Simulation summary

r2SCAN+U and HSE06 run on triclinic CaMnP₂O₇ (calcium manganese pyrophosphate) (space group P1̄) finished: highest polar longitudinal frequency = 1234 cm-1
r2SCAN and r2SCAN+rVV10 run on AlTe (space group R3m) finished: highest polar longitudinal frequency = 438 cm-1
DFT-r2SCAN run on orthorhombic ZrScAgS₄ (space group Imma) finished: highest polar longitudinal frequency = 368 cm-1
DFT-r2SCAN run on HfNiGe (space group F-43m) finished: highest polar longitudinal frequency = 274 cm-1
DFT-r2SCAN run on Bi6O8S (space group R-3) finished: highest polar longitudinal frequency = 607 cm-1
DFT-r2SCAN run on monoclinic Ag₅LaBa₂S₆ (space group C2/m) finished: highest polar longitudinal frequency = 326 cm-1
r2SCAN+U and HSE06 run on monoclinic MoZr₂Ba₃O₉ (space group C2/m) finished: highest polar longitudinal frequency = 785 cm-1
r2SCAN and r2SCAN+rVV10 run on trigonal Cu₂Mg₂Sr₃Sb₄ (space group P3̄m1) finished: highest polar longitudinal frequency = 267 cm-1
r2SCAN+U and HSE06 run on Mg2InMoO6 (space group P1) finished: highest polar longitudinal frequency = 818 cm-1
r2SCAN+U and HSE06 run on monoclinic CrAlFeO₄ (space group C2/c) finished: highest polar longitudinal frequency = 766 cm-1
r2SCAN+U and HSE06 run on monoclinic CaMn₃P₄O₁₄ (space group P2₁/c) finished: highest polar longitudinal frequency = 1230 cm-1
DFT-r2SCAN run on orthorhombic ScCuSrS₃ (space group Cmcm) finished: highest polar longitudinal frequency = 345 cm-1
r2SCAN and r2SCAN+rVV10 run on Tl2B2Se7 (space group C2/c) finished: highest polar longitudinal frequency = 658 cm-1
r2SCAN and r2SCAN+rVV10 run on tetragonal CdHgS₂ (space group P4̄m2) finished: highest polar longitudinal frequency = 283 cm-1
r2SCAN+rVV10 and HSE06 run on orthorhombic Mn₃Cs₂Te₄ (space group Ibam) finished: highest polar longitudinal frequency = 219 cm-1
r2SCAN+U and HSE06 run on triclinic BiVO₅P (space group P1̄) finished: highest polar longitudinal frequency = 1123 cm-1